Calculated properties

According to GGA-PBE, a sheet of Sn2SSe (on the lattice of Ge2SSe) has an average electron effective mass of 1.55 mₑ.
At the GGA-PBE level, Ge₂SnTiO₆ (P4/mmm) shows an average electron effective mass of 0.29 mₑ.
According to r²SCAN+D3(BJ), Sc6Se2Te7 (C2/m) (remark: doubtful) has an average electron effective mass of 0.54 mₑ.
According to PBE+D3(BJ), ordered Sn₁.₅Ge₁.₅N₄ (R3̄m) (ε_biax = +1.5% in the (0001) plane) has an average electron effective mass of 0.11 mₑ.
At the r²SCAN+rVV10 level, Hf₂LaKO₆ (Amm2) (remark: doubtful) shows an average electron effective mass of 0.70 mₑ.
At the LDA level, Ga₂Zn₃O₆ (R3m) shows an average electron effective mass of 0.16 mₑ.
At the GGA-PBEsol level, GaAl3O6 (R3) shows an average electron effective mass of 0.38 mₑ.
According to revPBE, ordered Sn₀.₇₅Si₀.₂₅O₂ (Immm) has an average electron effective mass of 0.17 mₑ.
According to GGA-PBE, GeAl₂HfO₆ (P4/mmm) has an average electron effective mass of 0.43 mₑ.
At the LDA level, HfZrSi₂O₈ (Imm2) shows an average electron effective mass of 1.21 mₑ.
According to GGA-PBEsol, NbPb₂BiO₆ (Pmm2) has an average electron effective mass of 0.55 mₑ.
At the r²SCAN level, AlLuO₃ (R32) shows an average electron effective mass of 0.44 mₑ.
According to PBE+D3(BJ), ordered In₀.₅Ga₀.₅S (R3m) has an average electron effective mass of 0.16 mₑ.
At the LDA level, PbCsBrCl₂ perovskite (P4/mmm) (ε_biax = -2% in the (100) plane) shows an average electron effective mass of 0.15 mₑ.
At the LDA level, ordered MnSe₀.₅Te₀.₅ (C222) shows an average electron effective mass of 1.21 mₑ.
At the LAK level, 1T-HfS2 (P-3m1) (+3.38% shear strain between [1-100] and [0001]) (remark: doubtful) shows an average electron effective mass of 0.60 mₑ.
According to GFN1-xTB (tight binding), ZrSi₅C₆ (R3) has an average electron effective mass of 4.01 mₑ.
At the r²SCAN level, an atomically thin sheet of GeS (ε_biax = +2.4% in plane) shows an average electron effective mass of 0.52 mₑ.
At the GGA-PBE level, BiLi₆As (P4/mmm) shows an average electron effective mass of 0.35 mₑ.
According to GGA-PBEsol, CdMg₂O₃ (Immm) (ε_biax = +3% in the (001) plane) has an average electron effective mass of 0.24 mₑ.
At the SCAN level, rhombohedral NbLiO₃ (R3c) (ε_biax = +0.75% in the (0001) plane) (remark: doubtful) shows an average electron effective mass of 1.10 mₑ.
At the r²SCAN level, MoCrO6 (Amm2) (+1.5% biaxial strain in the (001) plane) shows an average electron effective mass of 0.90 mₑ.
At the r²SCAN level, ordered Sc₀.₇₅In₀.₂₅N (Cmmm) (ε_[001] = +2%, uniaxial) shows an average electron effective mass of 0.36 mₑ.
According to GLLB-SC, inverse spinel MgGa2O4 (Imma) (-2.4% uniaxial strain along [010]) has an average electron effective mass of 0.32 mₑ.
According to GGA-PBEsol, Nb₂PbO₆ (R3) (+1.5% biaxial strain in (0001), no Poisson relaxation) (remark: doubtful) has an average electron effective mass of 3.93 mₑ.
At the r²SCAN+rVV10 level, ordered W₀.₅Mo₀.₅S₂ (Pmma) (at 4 GPa) shows an average electron effective mass of 0.57 mₑ.
According to rev-vdW-DF2, ordered W₀.₇₅Mo₀.₂₅Te₂ (P6̄m2) has an average electron effective mass of 0.46 mₑ.
At the GFN1-xTB (tight binding) level, GeSi₅C₆ (P3m1) (constrained to the SnSi₅C₆ lattice) shows an average electron effective mass of 0.65 mₑ.
At the LDA level, AlInO₃ (R3) (ε_biax = +2.25% in the (0001) plane) shows an average electron effective mass of 0.26 mₑ.
According to GGA-PBE, HgK₆Te₄ (P6₃mc) has an average electron effective mass of 0.28 mₑ.
At the GGA-PBEsol level, Zr₂SrBaO₆ (I4̄2m) shows an average electron effective mass of 0.72 mₑ.
At the GGA-PBEsol level, HfZrO4 (Pc) (-1.5% biaxial strain in the (001) plane) shows an average electron effective mass of 1.98 mₑ.